When the etch step (*O)2Si(OH)2 + HF(g) → (*O)SiF(OH)2 + *OH (HF breaking the Si-O back bond, with a neighbouring group of the surface as the proton's relay) on amorphous SiO2 with an OH coverage of 4.1 nm⁻² (site with one Si atom initially bonded to four O atoms (1.60, 1.63, 1.64, 1.64 Å), 1.45 nm² surface cell) is calculated with rev-vdW-DF2//r2SCAN+rVV10 (remark: not checked against measurements; one patch of a glass that a learned potential made; one site of one small amorphous model; the surface is metastable, as it has a lower form), the E_ads before reaction (negative = bound) is -0.58 eV, the energy change from the separated reactants to the product is -0.50 eV and the reaction energy from the separated reactants to the product, at the best site found is -0.81 eV. We ran r2SCAN+rVV10 on the etch step (*Si)SiH2(OH) + H2O(g) → *SiH + SiH2(OH)2(g) (H2O breaking the last Si-Si back bond) on Si(111), with one H on each top Si atom (1.15 nm² cell) (remark: not checked against measurements) and found that its adsorption energy E_ads before reaction (negative = exothermic) is -0.39 eV, its E_rxn (non-interacting products minus non-interacting reactants) is -0.81 eV, its E(adsorbed products) − E(separated reactants) is -0.97 eV and its desorption energy of the gas-phase product is 0.17 eV. We ran HSE06-D3(BJ)//r2SCAN+rVV10 on the reaction SiHCl3(g) → SiHCl2* + Cl* (dissociative adsorption) at the two atoms of one dimer (bare Si and bare Si) on otherwise H-covered Si0.75Ge0.25(001)-2×1, strained to the lattice of Si (−1.0%) (2.36 nm² cell) (remark: not checked against measurements; one random arrangement of the alloy) and found that its E_ads before reaction (negative = bound) is -0.50 eV and its energy change on going from the separated reactants to the product is -2.61 eV. We ran r2SCAN+rVV10 on the reaction O-H* + Si(OEt)4 → O-Si(OEt)3* + EtOH (first ligand exchange) on hydroxylated monoclinic HfO2(-111), with 2.3 terminal OH and 2.3 bridging OH per nm² (1.31 nm² cell) (remark: not checked against measurements) and found that its E_ads before reaction (negative = bound) is -2.61 eV, its reaction energy with both reactants and products at infinite separation is -1.67 eV, its reaction energy from separated reactants to separated products, best site found is -2.29 eV, its reaction energy to the adsorbed product state, referenced to the separated reactants, before desorption is -2.57 eV and its E_des of the gaseous product is 0.91 eV. When the reaction PH2C(CH3)3(g) → PHC(CH3)3* + H* (dissociative adsorption) at the two atoms of one dimer (bare As and bare As) on β phase of the clean GaAs(001)-c(4×4) surface (the block's central dimer, A_cell = 1.28 nm²) is calculated with r2SCAN+rVV10 (remark: not checked against measurements), the E_ads before reaction (negative = bound) is -0.49 eV and the reaction energy at the most stable site found, from separated reactants to product is -0.49 eV. We ran ωB97M-V//r2SCAN+rVV10 with a CCSD(T) cluster correction on the reaction C2H4(g) → C2H4* (addition to dangling bonds; one C atom bonds to the bare site) at a bare C atom at a step's edge on otherwise hydrogen-terminated 4H-SiC(0001) surface with steps one bilayer high (with an H-terminated C neighbour, 2.62 nm² supercell) (remark: not checked against measurements) and found that its E_ads before reaction (negative = bound) is -0.29 eV and its energy change on going from the separated reactants to the product is -0.51 eV. We ran HSE06-D3(BJ)//r2SCAN+rVV10 with a ωB97M-V cluster correction on the etch step (*Ge)(*GeH)(*Si)Si(OH) + H2O(g) → (*GeH)(*Si)Si(OH)2 + *GeH (H2O breaking the Si-Ge back bond) on Si0.5Ge0.5(100) fully covered by OH–Si–Ge–H dimers, with the adsorbates on alternating sides of the row (reactant geometry at Si: r(Si–O) = 1.66, r(Si–Si) = 2.36, r(Si–Ge) = 2.39 and 2.47 Å, scissile bond 2.39 Å, A_cell = 1.22 nm²) (remark: not checked against measurements; one random arrangement of the alloy) and found that its adsorption energy E_ads before reaction (negative = exothermic) is -0.63 eV and its E_rxn (product minus isolated reactants) is -0.30 eV. When the etch step (*Ge)3GeCl + MeOH(g) → (*Ge)3Ge(OCH3) + HCl(g) (MeOH replacing Cl) on Cl-Ge(111) surface with each top Ge atom singly terminated (1.25 nm² slab model) is calculated with RPBE//r2SCAN+rVV10 (remark: not checked against measurements), the adsorption energy E_ads before reaction (negative = exothermic) is 0.11 eV, the E_rxn (non-interacting products minus non-interacting reactants) is 0.59 eV, the E(adsorbed products) − E(separated reactants) is 0.77 eV and the desorption energy of the gas-phase product is -0.18 eV.